DFT results

At the DFT (r2SCAN) level, Ti₇SiN₈(111) (space group Fm3̄m) (terminated by N over N (out of 3 N) and Ti₃Si) shows a work function of 4.8 eV.

According to DFT (r2SCAN), the (201) face of La-Cu-In compound La₂Cu₂In (space group P4/mbm) (terminated by Cu over La) has a work function of 3.2 eV.

At the DFT (r2SCAN) level, the (101) surface of Sc4GeS3 (space group I4/mmm) (ending in ScS over ScGe) shows a work function of 3.1 eV.

According to DFT (r2SCAN), the (100) surface of V3S (space group P42/nbc) (ending in V over V2S) has a work function of 3.5 eV.

According to DFT (r2SCAN), the (10-11) surface of HfMn2 (space group P63/mmc) (ending in Hf over 2 Mn) has a work function of 3.8 eV.

At the DFT (r2SCAN) level, Zr₂FeNiIr₂Al₂(100) (space group P4̄m2) (terminated by ZrNiIrAl over ZrFeIrAl) shows a work function of 4.2 eV.

According to DFT (r2SCAN), the (131) face of Ti-Zn-Ga compound Ti₂ZnGa₃ (space group Cmmm) (terminated by Ti₂ZnGa₃ over Ti₂ZnGa₃) has a work function of 4.4 eV.

According to DFT (r2SCAN), the (0001) face of Np-Ga compound NpGa₂ (space group P6/mmm) (terminated by Np over 2 Ga) has a work function of 3.2 eV.

At the DFT (r2SCAN) level, the (0001) surface of RbAu5 (space group P6/mmm) (ending in 3 Au over RbAu2) shows a work function of 4.9 eV.

According to DFT (r2SCAN), the (100) surface of HfFeRhGa (space group F-43m) (ending in HfGa over FeRh) has a work function of 3.7 eV.

At the DFT (r2SCAN) level, the (001) face of gadolinium rhodium silicide GdRhSi (space group Pnma) (terminated by Gd over Si) shows a work function of 2.7 eV.

At the r²SCAN+rVV10 level, In₄Se₃S₂(101) (space group C2/m) (terminated by In₄Se₃S₂ over In₄Se₃S₂) shows a work function of 4.7 eV.

At the DFT (r2SCAN) level, the (011) face of Ba-Sr-Ag compound BaSrAg₂ (space group Amm2) (terminated by Ba over Ag) shows a work function of 2.1 eV.

At the DFT (r2SCAN) level, the (111) face of lanthanum iron oxide La₂Fe₂O₇ (space group Fd3̄m) (terminated by 3 O over O and La₃Fe) shows a work function of 5.3 eV.

According to DFT (r2SCAN), the (001) face of Y-Ag-Au compound Y₆Ag₅Au (space group Cmmm) (terminated by 3 Y over 3 Ag) has a work function of 3.3 eV.

According to DFT (r2SCAN), the (001) face of Fe-Co compound Fe₇Co (space group Immm) (terminated by FeCo over 2 Fe) has a work function of 4.8 eV.

At the r²SCAN+rVV10 level, simple cubic Bi(111) (terminated by a half-occupied layer of Bi over Bi) shows a work function of 4.2 eV. In the lab, Bi (R-3m) shows a work function of 4.23 eV ((111) face).

At the DFT (r2SCAN) level, the (001) face of Ti-W compound TiW (space group P2₁/m) (terminated by Ti₃W over 4 W) shows a work function of 4.4 eV.

According to DFT (r2SCAN), the (011) face of zinc manganese chromium sulfide ZnMnCrS₄ (space group Imma) (terminated by Cr over Zn) has a work function of 3.4 eV.

According to DFT (r2SCAN), the (111) face of Ti-Ru-Rh-Ga compound TiRuRhGa (space group F4̄3m) (terminated by a half-occupied layer of Ti over Ru) has a work function of 3.4 eV.

At the DFT (r2SCAN) level, L12 VCo₃(100) (terminated by VCo over 2 Co) shows a work function of 4.5 eV.

At the DFT (r2SCAN) level, the (101) face of Mg-Pt-Au compound Mg₄Pt₃Au (space group P4/mmm) (terminated by a half-occupied layer of Pt over Mg and Au) shows a work function of 3.8 eV.

According to DFT (r2SCAN), the (0001) face of ytterbium aluminum germanide YbAl₂Ge₂ (space group P3̄m1) (terminated by Al over Ge) has a work function of 4.1 eV.

At the DFT (r2SCAN) level, the (101) face of lanthanum manganese copper germanide LaMnCuGe₂ (space group I4̄m2) (terminated by a half-occupied layer of La over Cu) shows a work function of 2.9 eV.

According to DFT (r2SCAN), the (310) face of barium bismuth oxide Ba₃Bi₄O₁₂ (space group Im3̄m) (terminated by a half-occupied layer of O over O) has a work function of 4.7 eV.

At the DFT (r2SCAN) level, the (001) face of Mn-Ni compound MnNi₅ (space group Cmmm) (terminated by 3 Ni over MnNi₂) shows a work function of 4.7 eV.

At the DFT (r2SCAN) level, the (110) face of scandium chromium aluminum carbide Sc₂Cr₄Al₃C₃ (space group C2/c) (terminated by C over Sc) shows a work function of 3.9 eV.

According to DFT (r2SCAN), Au(111) (terminated by Au over Au) has a work function of 5.2 eV. In the lab, it shows a work function of 5.3 eV (single crystal, (111) face).

According to DFT (r2SCAN), the (100) face of nickel germanide Ni₁₉Ge₁₂ (space group C2) (terminated by Ni₆Ge₃ over Ge) has a work function of 4.9 eV.

According to DFT (r2SCAN), the (010) face of Y-Mg-Ag compound YMg₁₀Ag₂ (space group Fmmm) (terminated by 2 Mg over 2 Mg and YMg₂) has a work function of 3.6 eV.

According to DFT (r2SCAN), the (001) face of Yb-Pb compound YbPb (space group P4/mmm) (terminated by Pb over Yb) has a work function of 4.6 eV.

According to DFT (r2SCAN), the (001) face of S phase (MgCuAl₂) (terminated by a half-occupied layer of MgCu over Al) has a work function of 4.0 eV.